DFT results

At the PET-OMAD-S (machine-learned potential) level, Al₄NP₂As [Pm] shows a GH of 48.21 GPa, an E_Hill of 123.2 GPa, a Voigt-Reuss-Hill Poisson ratio ν_VRH of 0.278, a Vickers hardness predicted by an empirical model of 7.280 GPa, a polycrystalline longitudinal sound velocity of 7.235 km s⁻¹ and a transverse wave speed cT in a polycrystalline solid of 4.011 km s⁻¹. At the MACE-MPA-0 (machine-learned potential) level, Ni₇Ag₂ intermetallic [P-62m] shows a GH of 16.42 GPa, an E_Hill of 47.29 GPa, an elastic stiffness constant C11 of 159.2 GPa, an elastic stiffness constant C12 of 153.7 GPa, an elastic stiffness constant C13 of 70.19 GPa and an elastic stiffness constant C33 of 281.3 GPa. According to PET-OMat-S (machine-learned potential), Mn₂HgS₂Te [I-4m2] (remark: not the ground state) has a GH of 11.58 GPa, an E_Hill of 31.97 GPa, an elastic stiffness constant C11 of 63.35 GPa, an elastic stiffness constant C12 of 29.00 GPa, an elastic stiffness constant C13 of 40.95 GPa and an elastic stiffness constant C33 of 53.44 GPa. According to MACE-MPA-0 (machine-learned potential), ordered Fe₂NiIn₀.₅Ga₀.₅ [P-4m2] has a GH of 44.97 GPa, an E_Hill of 123.5 GPa, an elastic stiffness constant C11 of 255.6 GPa, an elastic stiffness constant C12 of 73.04 GPa, an elastic stiffness constant C13 of 157.3 GPa and an elastic stiffness constant C33 of 167.0 GPa. According to PET-OMat-S (machine-learned potential), calcium cobalt nickel silicide (Ca₂Co₃NiSi₄) [C222] has a GH of 70.94 GPa, an E_Hill of 174.7 GPa, a Voigt-Reuss-Hill Poisson ratio ν_VRH of 0.232, a polycrystalline longitudinal sound velocity of 6.560 km s⁻¹, a transverse wave speed cT in a polycrystalline solid of 3.877 km s⁻¹ and a Debye temperature from elastic constants of 517.8 K. According to PET-OMat-S (machine-learned potential), SrCoCuZn intermetallic [R3m] (on the lattice of SrPdCuZn) has a GH of 19.06 GPa, an E_Hill of 47.91 GPa, an elastic stiffness constant C11 of 80.98 GPa, an elastic stiffness constant C12 of 29.12 GPa, an elastic stiffness constant C13 of 6.56 GPa and an elastic stiffness constant C33 of 59.15 GPa. At the r2SCAN level, magnesium yttrium selenide (MgY₂Se₄) [I-4] shows a GH of 4.65 GPa, an E_Hill of 13.00 GPa, an elastic stiffness constant C11 of 22.03 GPa, an elastic stiffness constant C12 of 20.81 GPa and an elastic stiffness constant C13 of 17.96 GPa. At the PET-OMat-S (machine-learned potential) level, Zn₆S₅Te [R3] shows a GH of 29.29 GPa, an E_Hill of 76.01 GPa, an elastic stiffness constant C11 of 104.6 GPa, an elastic stiffness constant C12 of 47.69 GPa, an elastic stiffness constant C13 of 34.10 GPa and an elastic stiffness constant C33 of 122.9 GPa. At the r2SCAN level, scandium silver oxide (ScAgO₂) [P6₃/mmc] (on the lattice of LuAgO2) shows a GH of 40.19 GPa, an E_Hill of 103.2 GPa, an elastic stiffness constant C11 of 137.8 GPa, an elastic stiffness constant C12 of 31.81 GPa and an elastic stiffness constant C13 of 42.60 GPa. According to PET-OMAD-S (machine-learned potential), scandium titanium nitride (Sc₃Ti₂N₄) [R-3m] has a GH of 85.05 GPa, an E_Hill of 218.3 GPa, an elastic stiffness constant C11 of 353.8 GPa, an elastic stiffness constant C12 of 92.96 GPa, an elastic stiffness constant C13 of 82.68 GPa and an elastic stiffness constant C33 of 295.1 GPa. According to LDA, GeSSe [P63mc] has a GH of 20.99 GPa, an E_Hill of 53.94 GPa, an elastic stiffness constant C11 of 128.8 GPa, an elastic stiffness constant C12 of 55.84 GPa, an elastic stiffness constant C13 of 29.61 GPa and an elastic stiffness constant C33 of 26.59 GPa. According to MACE-MPA-0 (machine-learned potential), Sr3GeS [Pm-3m] has a GH of 15.69 GPa, an E_Hill of 37.91 GPa, an elastic stiffness constant C11 of 59.23 GPa, an elastic stiffness constant C12 of 2.79 GPa, an elastic stiffness constant C44 of 10.37 GPa and a Voigt-Reuss-Hill Poisson ratio ν_VRH of 0.208. According to SevenNet-l3i5 (machine-learned potential), YZr4TiGe4 [P4/m] has a GH of 46.09 GPa, an E_Hill of 122.6 GPa, an elastic stiffness constant C11 of 184.5 GPa, an elastic stiffness constant C12 of 88.02 GPa, an elastic stiffness constant C13 of 93.90 GPa and an elastic stiffness constant C33 of 160.7 GPa. According to SevenNet-0 (machine-learned potential), Mg₄PdCu₃ intermetallic [P4/mmm] has a GH of 22.31 GPa, an E_Hill of 61.17 GPa, an elastic stiffness constant C11 of 120.6 GPa, an elastic stiffness constant C12 of 40.84 GPa, an elastic stiffness constant C13 of 74.23 GPa and an elastic stiffness constant C33 of 90.84 GPa. At the MACE-MPA-0 (machine-learned potential) level, magnesium aluminum tantalum oxide (Mg₂AlTaO₆) [R3] shows a GH of 96.10 GPa, an E_Hill of 244.5 GPa, an elastic stiffness constant C11 of 325.7 GPa, an elastic stiffness constant C12 of 122.0 GPa, an elastic stiffness constant C13 of 103.0 GPa and an elastic stiffness constant C33 of 303.0 GPa. At the PET-OMat-S (machine-learned potential) level, ordered BaZn₀.₅Cd₀.₅ [Imm2] shows a GH of 7.96 GPa, an E_Hill of 20.81 GPa, a Voigt-Reuss-Hill Poisson ratio ν_VRH of 0.307, a polycrystalline longitudinal sound velocity of 2.330 km s⁻¹, a transverse wave speed cT in a polycrystalline solid of 1.229 km s⁻¹ and a Debye temperature from elastic constants of 124.3 K.